DFT results

- β-silicon nitride (P63/m), interstitial aluminum (Al(i)): r2SCAN (remark: the spin is unsure; a lower state may be missing) μ_Al in the PAW sphere at defect charge state q = +2 0.29 μ_B, μ_Al in the PAW sphere at defect charge state q = -4 0.00 μ_B
- an adlayer of PhEt on Mo(321), 1.67 nm² cell, PhEt: ethylbenzene: r²SCAN+rVV10//rev-vdW-DF2 (remark: not checked against measurements; a forced packing, past saturation) E_ads per adsorbate at 3.0 nm⁻² (average, negative = bound) -1.88 eV
- Si(001)-2×1 surface without adsorbates, band of the scissor of PH2 bonded to Ge (one mode per cell) at the reacting site after the step PH3(g) → PH2* + H* (at the two atoms of one dimer (bare Ge and bare Ge)), simulation cell of 2.4 nm²: r²SCAN+rVV10 (remark: the product may have lower forms) harmonic frequency 1080 cm⁻¹, harmonic wavenumber with deuterium substituted for hydrogen 775 cm⁻¹
- amorphous InGaZnO4 of low density (5.24 g/cm³), Zn atom (bonded to 5 O; to 4 O without the defect; 2.76 Å from the defect) at an O vacancy (charge +2; the missing O was bonded to 1 In, 1 Ga and 1 Zn; nearest metals In at 1.8 Å, Zn at 2.1 Å, Ga at 2.5 Å, Zn at 2.8 Å and Zn at 3.1 Å): HSE06 on r²SCAN geometries (remark: such values missed their lab check; a learned potential made the glass; includes a lasting rearrangement of the glass) ⁶⁷Zn quadrupolar coupling constant C_Q 21.5 MHz
- Ga-doped antipolar orthorhombic Pbca Hf0.5Zr0.5O2 with 12.5% Ga on the cation sites and 3.12% charge-compensating O vacancies on the O sites, zero stress, one Hf14Zr14Ga4O62 special quasirandom structure (SQS): HSE06 on r²SCAN+rVV10 geometries (remark: not checked against measurements) E − E_Pca2_1 30.2 meV per formula unit
- rhombohedral yttrium oxyfluoride, substitutional arsenic on the fluorine site (AsF), Δμ_i = 0 for all elements, relative to the elemental phases: HSE06 (remark: not checked against measurements) defect formation energy ΔH_D,q (q = -1, E_F = E_V) 14.57 eV, defect formation energy ΔH_D,q (q = -2, E_F = E_V) 18.89 eV
- SiO2 (amorphous, dried, strained exposed Si, 1.4 free OH/nm²), reaction RuO4 → RuO3* + O* (opening one of the surface's Si-O bonds), supercell area of 1.45 nm²: r²SCAN+rVV10 (remark: an unconfirmed saddle; one patch of a glass that a learned potential made; the slab has a lower form) Bader charge of the reacting Si atom at the transition state 3.33 e, Bader charge of the reacting Ru atom at the transition state 2.37 e
- dissociation of gaseous NbF5(PH3) into NbF5 and PH3: r²SCAN-D4//ωB97X-D3(BJ) (remark: not checked against measurements) bond cleavage energy at 0 K 0.47 eV